Computed values

FeAl (space group Pm-3m), +1% uniaxial strain along [110] by MEAM (force field) => E_strain 0.489 meV/atom, uniaxial normal stress (compression negative) 1.273 GPa
2H-tungsten diselenide, shear strain of +1.12% between the [11-20] and [1-100] directions by LDA => computed direct band gap 1.470 eV; vs lab value: unstrained WSe2 (2H, P63/mmc): smallest direct gap = 1.71 eV (77 K, A exciton transition energy, exciton binding not added)
HfAg4Zn (space group F-43m, cubic) by PET-OMat-S (machine-learned potential) => volume per atom 18.7 Å³ per atom
Ag2CuGeSe2Te2 (space group P1, triclinic) by PET-MAD-S 1.6 (machine-learned potential) => K_0 26 GPa
CuIn2PtO6 (space group R3, rhombohedral), constrained to the CuBi2PtO6 lattice by r²SCAN-L => electronic DOS in a window of about ±0.2 eV centered on the Fermi energy 0.447 states/eV per atom, spin polarization near E_F -98.86 %, largest local spin magnetic moment μ_spin 0.518 μB
Y3Ga2SnGe (space group Cm, monoclinic) by HSE06 => volume per atom 23.4 Å³ per atom
Zr2Mn6B (space group Fm-3m, cubic) by PBEsol => computed VBM–CBM gap 0.00 eV
Zr4Pt2NiPd (space group Pm, monoclinic), (001) in-plane biaxial strain of -0.8% by PBEsol => electronic DOS in a window of about ±0.2 eV centered on the Fermi energy 0.771 states/eV per atom, E_strain 1.162 meV/atom, average in-plane stress (tensile positive) -1.187 GPa
Co2Al (space group P6_3/mmc, hexagonal) by MACE-MPA-0 (machine-learned potential) => K_0 189 GPa
Y4BiSb3 (space group Cmmm, orthorhombic) by MACE-MPA-0 (machine-learned potential) => K_0 56 GPa
cubic barium titanate, at a pressure of 4 GPa by B3LYP => computed direct band gap 3.654 eV; vs lab value: BaTiO3 (Pm-3m) at ambient pressure: band gap = 3.41 eV (thermal gap from high-temperature equilibrium conductivity (above 600 C), conductivity minimum vs PO2)
NaAlSi (space group P4/nmm, tetragonal), (001) in-plane biaxial strain of -2% by PET-OMat-S (machine-learned potential) (remark: without LO-TO splitting) => highest phonon wavenumber at q = 0 (without LO–TO splitting) 385 cm-1